Calculated properties

compound & symmetry & case & theory & remark & result \\
\hline
TiRu & #221 & vacancy-mediated migration of Cr, substitutional on the Ru site, paired with a Ru vacancy, chemical potentials limited by the elemental phases or spontaneous vacancy formation, competing compounds neglected & r2SCAN & this method missed its lab check; an upper bound; diffusion in real samples may be far faster & activation energy of diffusion with equilibrium vacancies, Ru-rich 7.16 eV; activation energy of diffusion with equilibrium vacancies, Ti-rich 5.47 eV \\
amorphous Ga-Zn-O with Ga:Zn = 5:1 & - & O atom (bonded to 2 Ga; 2.71 Å from the defect) at an O vacancy (charge 0; the missing O was bonded to 3 Ga; nearest metals Ga at 1.4 Å, Ga at 1.6 Å, Ga at 2.0 Å, Ga at 2.8 Å and Zn at 3.1 Å) & LAK on r²SCAN geometries & such values missed their lab check; a learned potential made the glass; the sign means little, as η is near 1 & C_Q(¹⁷O) -3.96 MHz \\
reactant complex of the gas-phase abstraction Rh(EtCp)(CO)2 + H → Rh(cyclo[C(CH2CH2)CHCHCHCH])(CO)2 + H2 & - & doublet spin state & ωB97M-V//ωB97X-D3(BJ) & not checked against measurements & ΔH(298 K) relative to separated reactants -106.9 kJ/mol \\
Nb at the Mo(110)/β-Si3N4(0001) coincidence interface & - & area per solute 1.05 nm², supercell with 15:2 surface cells, rotation angle 19.5°, in-plane strains in Si3N4 of 3.6% and 1.5% & PBEsol & the same calculation in r2SCAN missed its lab check; an idealized interface, with no sites tried inside the Si3N4; the fracture surfaces are metastable; the parted face has a broken bond, near which the guest sits; includes a transfer of charge that parted faces wouldn't have & Rice-Wang strengthening energy per solute atom (positive = strengthening, negative = embrittling), solute remaining on the Si3N4 surface -0.32 eV \\
the transition state of the gas-phase ligand exchange WH2Cp2 + SiCl4 → WHCp2Cl + SiHCl3 & - & singlet path & ωB97X-D3(BJ) & - & d(Si–H) of the forming bond 1.49 Å; Mayer bond order of the forming Si-H bond 0.70 \\
extra Co atom in densified amorphous SiO2 & - & net charge +2, Fermi energy at midgap, cell average over ground-state sites & PBEsol on r²SCAN geometries & not checked against measurements; the glass is a bond-switching model & solution energy relative to bulk Co 4.45 eV; dissolution energy with respect to a free Co atom -1.37 eV \\
non-crystalline In–Ga–Zn oxide with [In]:[Ga]:[Zn] = 2:3:1 & - & In atom (bonded to 6 O; 3.97 Å from the defect) at an O vacancy holding two H (charge 0; as two H on metals; the missing O was bonded to 2 In and 1 Ga; nearest metals Ga at 1.8 Å, In at 2.1 Å, In at 2.5 Å, Ga at 3.0 Å and Zn at 3.0 Å) & r2SCAN & such values missed their lab check, which had only other elements; a learned potential made the glass & ¹¹⁵In NMR quadrupolar coupling parameter C_Q -114 MHz; quadrupole asymmetry parameter η 0.61 \\
gas-phase ion-pair formation e⁻ + CuCp(NH3) → Cu(NH3)⁺ + Cp⁻ + e⁻ & - & - & CCSD(T)//ωB97X-D3(BJ) & not checked against measurements & thermochemical reaction threshold ΔE(0 K) 7.55 eV \\